First-principles data

| compound | space group | case | theory | remark | average electron effective mass [mₑ] |
|---|---|---|---|---|---|
| orthorhombic CH₄N₂Se | Pmc2₁, No. 26 | +3.6% shear deformation between [100] and [001] | EV93 | - | 2.57 |
| orthorhombic W₃MoO₁₂ | Pmmm, No. 47 | under biaxial strain of +0.8% in the (010) plane | DFT (r2SCAN) | doubtful | 0.26 |
| trigonal KAlSe₂O₈ | P3̄m1, No. 164 | at 8 GPa | DFT (r2SCAN) | - | 0.51 |
| trigonal Ca₂HgO₃ | P3̄m1, No. 164 | - | LDA+U | - | 0.36 |
| orthorhombic Mg₅TeSe₄ | Immm, No. 71 | under biaxial strain of -1% in the (100) plane | DFT (r2SCAN) | doubtful | 0.28 |
| orthorhombic Li₂HgGeS₂Se₂ | Fmm2, No. 42 | - | DFT (PBEsol) | - | 0.17 |
| tetragonal HfZrGe₂O₈ | P4̄2m, No. 111 | - | TASK | - | 0.34 |
| trigonal K₂LiMnH₆ | P3̄m1, No. 164 | - | hybrid DFT (HSE06) | - | 0.97 |
| cubic SrSnO3 | Pm-3m | - | LDA (VWN) | - | 0.20 |
| Cd2Zn2STe3 | R3m | - | DFT (r2SCAN) | - | 0.12 |
| tetragonal Ti₂Pt₂InSb | I4̄2d, No. 122 | under biaxial strain of +1.2% in the (001) plane | DFT (PBEsol) | doubtful | 0.73 |
| Cu2MnSnS4 | Fmm2 | - | hybrid DFT (HSE06) | - | 0.24 |